Simulation summary

With r2SCAN+rVV10, we obtain for an unsupported (101) nanosheet comprising 8 cationic layers of orthorhombic Pca21-Hf0.5Zr0.5O2 (polarization along c, Hf and Zr on alternating planes, (1×2) surface cell of 74 Å² with 1 OH⁻ bound to the positive side and 1 H⁺ to the negative side) (remark: not checked against measurements) a mean cation–O bond length for 2-coordinate O on the negatively polarized surface of 2.01 Å, an average net Bader charge of O with 2 cation neighbors at the P− surface of -1.25 e, a mean cation–O bond length for 3-coordinate O on the negatively polarized surface of 2.12 Å, an average net Bader charge of O with 3 cation neighbors at the P− surface of -1.31 e, a mean metal–OH distance for OH bonded to 1 metal atom at the negative polar face of 1.94 Å and an average net Bader charge of 1-fold cation-coordinated OH at the negative polar surface of -0.65 e.